Calculations on the Se recoil in WSe2 (2H polytype, bonded to 3 W, 150-atom cell at 0 K, at r2SCAN+rVV10's lattice, kicked about 3° off [000-1], 128° from pointing at a bonded neighbour, on a line that passes 0.2 Å from the W atom 4.9 Å ahead) with r2SCAN molecular dynamics (remark: not checked against measurements; from the kinematics of one head-on collision with a free atom) yield a minimum H ion energy to give the threshold recoil (for any lasting damage) of 900 eV, a minimum He ion energy to give the threshold recoil (for any lasting damage) of 244 eV, a minimum B ion energy to give the threshold recoil (for any lasting damage) of 106 eV, a minimum F ion energy to give the threshold recoil (for any lasting damage) of 71.6 eV, a minimum Ar ion energy to give the threshold recoil (for any lasting damage) of 50.2 eV and a minimum As ion energy to give the threshold recoil (for any lasting damage) of 44.8 eV.
With HSE, we obtain for a sulfur-for-oxygen substitution complexed with a tin-for-silicon substitution (S_O–Sn_Si) in alpha-quartz SiO2 [P3_221] (charge +1, spin 1/2, about C1 symmetry, nucleus: O with 2 Si at 1.61 to 1.62 Å, 2.99 Å from the atom with the most spin) a principal ¹⁷O hyperfine value (smallest in size) of -3.03 MHz, a principal ¹⁷O hyperfine value (middle in size) of -3.06 MHz, a principal ¹⁷O hyperfine value (largest in size) of -11.0 MHz and a core-polarization part of the isotropic ¹⁷O hyperfine coupling of 1.90 MHz.
With GGA-PBEsol, we obtain for (0001) cleavage with He occupying interstitial sites on the fracture plane in Co [P6_3/mmc] (4.78 He per nm² or 1 per 4 primitive cells of the plane, neutral cell, cut between atomic planes 1.98 Å apart) (remark: not checked against measurements) a change in the rigid work of separation per He atom (from the pure crystal's) of -2.09 eV, a peak traction (in rigid separation) of 24.4 GPa and a relative change in the peak traction (from the pure crystal's) of -32.8 %.
With r2SCAN-D4/SMD//B3LYP-D4 with 12 explicit outer waters, we obtain for the ligand exchange [Pt(OH)4(H2O)2] + C3H4O4 → [Pt(C3H2O4)(OH)2(H2O)2] + 2 H2O in water (ligand, in any protonation state: malonate) (remark: not checked against measurements, and ωB97M-V/SMD's mean absolute error on binding constants is 2.5 log units) a log10 of the equilibrium constant at 25 °C of 8.8.
With RPBE on r2SCAN geometries, we obtain for La in solid solution in TiN [Fm-3m] (rich limits set by the pure elements or spontaneous vacancies, ignoring other compounds) (remark: the same calculation in r2SCAN missed its lab check) an equilibrium activation energy of diffusion by Ti vacancies, from its most stable site (Ti-rich) of 4.69 eV and an equilibrium activation energy of diffusion by Ti vacancies, from its most stable site (N-rich) of 2.92 eV.
With PBE0-D3(BJ)/SMD//B3LYP-D4 with 12 explicit outer waters, we obtain for the aqueous half-reaction [TiOCl4(H2O)]²⁻ + H⁺ + e⁻ ⇌ [TiCl4(OH)(H2O)]²⁻ (remark: the method's mean absolute error on like measurements is 0.19 V) a standard reduction potential vs SHE of 0.13 V.
With rev-vdW-DF2, we obtain for solid C7H20BNSi (SMILES [BH3-][N+]1([Si](C)(C)C)CCCC1) (molecular crystal, space group P21/c, 4 formula units per primitive cell) (remark: this method missed its lab check on differences between like compounds; probably too high, as the crystal has no thermal expansion or disorder) a sublimation entropy at 298 K and 1 bar of 210 J/(mol K).
With r2SCAN+rVV10, we obtain for the reaction Cu* + Cl* + 2 pyridine(g) → Cu vacancy + CuCl(py)2(g) (py = pyridine) at a top Cu atom (originally bonded to 3 Cl) on CuCl(110) slab (1.60 nm² cell) (remark: not checked against measurements; the whole slab distorted, so it may not be the real surface) an overall reaction energy per atom removed of 0.30 eV.